## amorphous InGaZnO4 quenched at 270 K/ps, In atom (with a share of the trapped electrons; neighbours O at 2.15, 2.22 and 2.33 Å; nearest metal Zn at 3.01 Å; 2.03 Å from the defect) at an O vacancy holding one H (charge -1; as H on metal; the missing O was bonded to 2 In and 1 Ga; nearest metals Zn at 1.7 Å, In at 2.0 Å, In at 2.5 Å, Zn at 3.0 Å and Ga at 3.5 Å)
r²SCAN results
remark: not checked against measurements; a learned potential made the glass; it may ionize in a larger cell; metals trap two of the electrons, and in HSE06 such forms are almost never as stable as charge +1; without the cell's charged background, about 0.2 eV higher per unit of positive charge; with the core hole its sign may differ
initial-state In 1s binding energy relative to the average for indium in the defect-free film: -0.03 eV
In 1s binding energy shift in the initial-state approximation, relative to the same atom without the defect: -0.60 eV

## a-In–Ga–Zn–O with cation ratio In:Ga:Zn = 2:1:3, In atom (bonded to 5 O; 2.89 Å from the defect) at interstitial H (charge +1; as a hydroxyl; nearest metals Zn at 2.3 Å, Zn at 2.4 Å, Ga at 2.5 Å, In at 2.9 Å and In at 2.9 Å)
r²SCAN results
remark: not checked against measurements; a learned potential made the glass; without the cell's charged background, about 0.2 eV higher per unit of positive charge; with the core hole its sign may differ
initial-state In 1s binding energy relative to the average for indium in the defect-free film: -0.15 eV
In 1s binding energy shift in the initial-state approximation, relative to the same atom without the defect: 0.08 eV

## amorphous In2O3, In atom (bonded to 6 O; to 5 O without the defect; 3.91 Å from the defect) at interstitial H (charge -1; as a hydroxyl; nearest metals In at 2.2 Å, In at 2.4 Å, In at 2.5 Å, In at 3.0 Å and In at 3.4 Å)
r²SCAN results
remark: not checked against measurements; a learned potential made the glass; it may ionize in a larger cell; metals trap two of the electrons, and in HSE06 such forms are almost never as stable as charge +1; without the cell's charged background, about 0.2 eV higher per unit of positive charge; with the core hole its sign may differ
initial-state In 1s binding energy relative to the average for indium in the defect-free film: 0.18 eV
In 1s binding energy shift in the initial-state approximation, relative to the same atom without the defect: -0.02 eV

## non-crystalline In-Ga oxide of metal composition In:Ga = 1:2, In atom (bonded to 6 O; 2.72 Å from the defect) at interstitial H (charge -1; as a hydroxyl; nearest metals Ga at 2.5 Å, In at 2.6 Å, Ga at 2.7 Å, In at 2.7 Å and In at 3.5 Å)
r²SCAN results
remark: not checked against measurements; a learned potential made the glass; metals trap two of the electrons, and in HSE06 such forms are almost never as stable as charge +1; includes a lasting rearrangement of the glass; without the cell's charged background, about 0.2 eV higher per unit of positive charge; with the core hole its sign may differ
initial-state In 1s binding energy relative to the average for indium in the defect-free film: -0.37 eV
In 1s binding energy shift in the initial-state approximation, relative to the same atom without the defect: 0.13 eV